Calculated properties

The reaction O-H* + Ti(OiPr)4 → O-Ti(OiPr)3* + iPrOH (first ligand exchange) on germanium (100)-(2×1) surface passivated with one OH and one H per dimer, OH groups in a line on one side of the dimer row (1.28 nm² cell) was studied in r2SCAN+rVV10 (remark: crowded by its periodic images), where its R(H-O) in the transition-state geometry, new bond equals 1.19 angstrom, its R(Ti-O) in the transition-state geometry, new bond equals 2.11 angstrom, its TS bond length of the O–H bond that is cleaved equals 1.22 angstrom, its TS bond length of the Ti–O bond that is cleaved equals 2.02 angstrom and its lower bound on the imaginary frequency of the transition state equals 931 cm^-1.

The reaction C6H15OSi* + H* → C6H16OSi at a full inhibitor layer of butyl(dimethylamino)dimethylsilane (bound by SiMe2(nBu)(NMe2) + H* → SiC6H15* + C2H7N; 2.5 per nm²) on a-HfO2 (6.7 OH/nm²) (1.19 nm² cell) was studied in r2SCAN+rVV10 (remark: crowded by its periodic images; one patch of a glass that a learned potential made), where its H–O separation at the saddle point for the bond that forms equals 1.23 angstrom, its dTS(O–H) of the bond cleaved in the reaction equals 1.18 angstrom, its dTS(O–Hf) of the bond cleaved in the reaction equals 2.21 angstrom, its lower bound on the imaginary frequency of the transition state equals 692 cm^-1 and its ZPE correction to the barrier equals -0.11 eV.

Within r2SCAN+rVV10, the reaction N-H* + Hf(OiPr)4 → N-Hf(OiPr)3* + iPrOH (Hf(OiPr)4 = tetraisopropoxohafnium) on amorphous Si3N4 surface with 4.3 NH2 nm⁻² and 4.3 NH nm⁻² (2.33 nm² cell) (remark: one patch of a glass that a learned potential made; the slab has a lower form) is found to have a H–O separation at the saddle point for the bond that forms of 1.16 angstrom, a Hf–N separation at the saddle point for the bond that forms of 2.28 angstrom, a dTS(N–H) of the bond cleaved in the reaction of 1.36 angstrom, a dTS(Hf–O) of the bond cleaved in the reaction of 2.28 angstrom, a lower bound on the imaginary frequency of the transition state of 773 cm^-1 and a ZPE contribution to the energy of the transition state measured from the separated reactants of -0.02 eV.

Within r2SCAN+rVV10, the reaction phenol → OPh* + H* (by O-H scission, opening one of the surface's Si-O bonds) on amorphous SiO2 with 4.1 OH per nm² (1.45 nm² cell) (remark: one patch of a glass that a learned potential made; the slab has a lower form) is found to have a H–O separation at the saddle point for the bond that forms of 1.19 angstrom, an O–Si separation at the saddle point for the bond that forms of 1.83 angstrom, a dTS(O–H) of the bond cleaved in the reaction of 1.20 angstrom, a dTS(O–Si) of the bond cleaved in the reaction of 1.87 angstrom and a lower bound on the imaginary frequency of the transition state of 934 cm^-1.

Within r2SCAN+rVV10, the reaction BuSH → SBu* + H* (by S-H scission, with the H going to the surface's O; BuSH = butanethiol) on Ru(0001), with a quarter layer of O in hcp hollows (2×2) (1.01 nm² cell) is found to have a H–O separation at the saddle point for the bond that forms of 1.20 angstrom, a dTS(S–H) of the bond cleaved in the reaction of 1.67 angstrom and a lower bound on the imaginary frequency of the transition state of 1049 cm^-1.

Within r2SCAN+rVV10, the reaction C4H9O2* + H2O → C4H10O2 + OH* at a full inhibitor layer of butanal (bound by butanal + H* → C4H9O*; 3.0 per nm²) on hydroxylated m-ZrO2(-111) with 4.5 × 10¹⁴ bridging OH/cm² (1.33 nm² cell) is found to have a H–O separation at the saddle point for the bond that forms of 1.04 angstrom, an O–Zr separation at the saddle point for the bond that forms of 2.32 angstrom, a dTS(O–H) of the bond cleaved in the reaction of 1.42 angstrom, a shorter of the two scissile oxygen–zirconium bond distances at the transition state of 2.43 angstrom, a longer of the two scissile O–Zr bond lengths in the TS geometry of 2.77 angstrom and a lower bound on the imaginary frequency of the transition state of 50 cm^-1.

Within r2SCAN+rVV10, the reaction Si-H* + Si(OEt)4 → Si-Si(OEt)3* + EtOH (ligand exchange on a hydrogen-ended surface) on 2×1-reconstructed Si(100) with each dimer atom terminated by one H (1.18 nm² cell) (remark: crowded by its periodic images; the saddle covers only part of the step) is found to have a R(H-O) in the transition-state geometry, new bond of 1.00 angstrom, a R(Si-Si) in the transition-state geometry, new bond of 2.99 angstrom, a TS bond length of the Si–H bond that is cleaved of 2.21 angstrom, a TS bond length of the Si–O bond that is cleaved of 1.79 angstrom and a lower bound on the imaginary frequency of the transition state of 68 cm^-1.

The reaction O-H* + Hf(OMe)4 → O-Hf(OMe)3* + MeOH (first ligand exchange) on α-phase Al2O3(0001) surface after hydroxylation, with an areal density of bridging OH of 15.3 nm⁻² (1.37 nm² cell) was studied in r2SCAN+rVV10, where its R(H-O) in the transition-state geometry, new bond equals 1.37 angstrom, its R(Hf-O) in the transition-state geometry, new bond equals 2.32 angstrom, its TS bond length of the O–H bond that is cleaved equals 1.08 angstrom, its TS bond length of the Hf–O bond that is cleaved equals 2.16 angstrom and its lower bound on the imaginary frequency of the transition state equals 79 cm^-1.

The reaction O-H* + Hf(NO3)4 → O-Hf(NO3)3* + HNO3 on TiN(111) covered by a complete O layer continuing the N sublattice, with H on one third of the O atoms (0.93 nm² cell) was studied in r2SCAN+rVV10, where its H–O separation at the saddle point for the bond that forms equals 0.98 angstrom, its Hf–O separation at the saddle point for the bond that forms equals 2.10 angstrom, its dTS(O–H) of the bond cleaved in the reaction equals 2.25 angstrom, its shorter of the two scissile hafnium–oxygen bond distances at the transition state equals 2.38 angstrom, its longer of the two scissile Hf–O bond lengths in the TS geometry equals 2.64 angstrom and its lower bound on the imaginary frequency of the transition state equals 126 cm^-1.

The reaction O-H* + butanal → O-(butanal·H)* on Cu2O(100) with bridging OH at an areal density of 5.6/nm², standing in for copper's native oxide (1.43 nm² cell) was studied in r2SCAN+rVV10, where its H–O separation at the saddle point for the bond that forms equals 1.27 angstrom, its C–O separation at the saddle point for the bond that forms equals 1.74 angstrom, its dTS(O–H) of the bond cleaved in the reaction equals 1.20 angstrom and its lower bound on the imaginary frequency of the transition state equals 1580 cm^-1.

Within r2SCAN+rVV10, the reaction CH3O3S* + H2 → MeSO3H + H* at a full inhibitor layer of methanesulfonic acid (bound by MeSO3H → CH3SO3* + ½ H2; 6.1 per nm²) on bare W(110) surface (1.48 nm² cell) is found to have a H–O separation at the saddle point for the bond that forms of 1.05 angstrom, a H-H separation in the transition state, bond broken in the reaction of 1.32 angstrom, a shorter of the two scissile oxygen–tungsten bond distances at the transition state of 2.38 angstrom, a longer of the two scissile O–W bond lengths in the TS geometry of 3.64 angstrom, a lower bound on the imaginary frequency of the transition state of 414 cm^-1 and a ZPE contribution to the energy of the transition state measured from the separated reactants of 0.13 eV.

The reaction O-H* + MoO2Br2 → O-MoOBr2(OH)* on a-Ta2O5 (4.7 OH/nm²) (1.27 nm² cell) was studied in r2SCAN+rVV10 (remark: one patch of a glass that a learned potential made; other bonds change too; the slab has a lower form), where its H–O separation at the saddle point for the bond that forms equals 1.12 angstrom, its Mo–O separation at the saddle point for the bond that forms equals 1.84 angstrom, its dTS(O–H) of the bond cleaved in the reaction equals 1.28 angstrom and its lower bound on the imaginary frequency of the transition state equals 354 cm^-1.